{"formula": "the gas-phase dissociative ionization e⁻ + ZnHF → ZnF⁺ + H + 2 e⁻", "xc": "B2GP-PLYP-D3(BJ)//ωB97X-D3(BJ)", "remark": "not checked against measurements", "thermochemical threshold energy at 0 K [eV]": 12.79}
{"formula": "the gas-phase dissociative ionization e⁻ + GeH2(NMe3) → GeH(NMe3)⁺ + H + 2 e⁻", "xc": "B2GP-PLYP-D3(BJ)//ωB97X-D3(BJ)", "remark": "not checked against measurements", "thermochemical threshold energy at 0 K [eV]": 8.85}
{"formula": "formation of the SeBr⁺/H⁻ ion pair in electron collisions with free SeHBr molecules", "xc": "CCSD(T)//ωB97X-D3(BJ)", "remark": "not checked against measurements", "thermochemical threshold energy at 0 K [eV]": 11.39}
{"formula": "ionizing collision of an electron with a free Si(O)H(OH) molecule producing SiH(OH) + O⁺ + 2e", "xc": "CCSD(T)//ωB97X-D3(BJ)", "remark": "not checked against measurements", "thermochemical threshold energy at 0 K [eV]": 19.77}